DFT results

r2SCAN meta-GGA predicts that a Zn atom (bonded to 4 O; to 5 O without the defect; 2.33 Å from the defect) at an O vacancy holding one H (charge +1; as H on metal; the missing O was bonded to 1 Ga and 3 Zn; nearest metals Ga at 1.7 Å, Zn at 2.2 Å, Zn at 2.3 Å, Zn at 2.6 Å and Zn at 3.4 Å) in amorphous Ga-Zn oxide (Ga:Zn = 1:2) (remark: not checked against measurements; a learned potential made the glass; without the cell's charged background, about 0.2 eV higher per unit of positive charge; with the core hole its sign may differ) has an initial-state ΔBE(Zn 1s) vs. the Zn mean in the defect-free film of 0.03 eV and a ΔE_B(Zn 1s, initial state) with respect to the same site in the defect-free cell of 0.55 eV.